Computed values

PBE run on h-BN [P63/mmc], +2.25% shear strain between [11-20] and [1-100] finished: conduction-band effective mass = 0.52 m_0